Calculated properties

1. F absorbed interstitially just under the (111) surface of Cu, fluorine overlayer of 5.9 atoms/nm² (3 per cell), most loosely bound atom at its most stable interstitial site 2.15–4.3 Å deep, others left adsorbed: rev-vdW-DF2 (remark: a host atom moved far off its site; metastable, as a structure with a displaced host atom lies lower) vertical offset of F above the highest atoms of the clean substrate -2.29 Å, F–Cu NN distance 2.00 Å, distance between F and its nearest F neighbour in the adsorbed layer 4.05 Å, AIM atomic charge q_F -0.74 e
2. F* on Co/Si-terminated CoSi(100), lowest-energy site at a coverage of 1.3 F/nm²: rev-vdW-DF2 vertical offset of F above the highest atoms of the clean substrate 1.75 Å, F–Si NN distance 1.66 Å, AIM atomic charge q_F -0.85 e